Simulation summary

When one Al adatom on free-standing monolayer 1T-PtSe2 with one Pt vacancy is calculated with rev-vdW-DF2 on r2SCAN+rVV10 geometries (remark: not checked against measurements; a trap on the path costs more to leave; from below, a trap on the path costs more to leave; leaving the opening costs more), the through-sheet diffusion barrier from above, starting at the landing site is 0.21 eV and the permeation barrier through the sheet from the lower side, relative to the adsorption site where the atom lands is 1.98 eV.

When one K atom on free-standing monolayer h-BN with a six-atom hole (one ring) is calculated with HSE06+rVV10 on r2SCAN+rVV10 geometries (remark: not checked against measurements; the saddle is unconfirmed; leaving the opening costs more), the permeation barrier across the sheet, referenced to the landing site is 0.00 eV.

When one W atom on free-standing monolayer 1H-MoS2 with one S vacancy in the upper face, at 4% biaxial tension is calculated with HSE06+rVV10 on r2SCAN+rVV10 geometries (remark: not checked against measurements), the through-sheet diffusion barrier from above, starting at the landing site is 2.13 eV and the permeation barrier through the sheet from the lower side, relative to the adsorption site where the atom lands is 2.13 eV.

When single Y atom on freestanding pristine monolayer InSe is calculated with HSE06+rVV10 on r2SCAN+rVV10 geometries (remark: not checked against measurements; a trap on the path costs more to leave), the permeation barrier across the sheet, referenced to the landing site is 1.31 eV.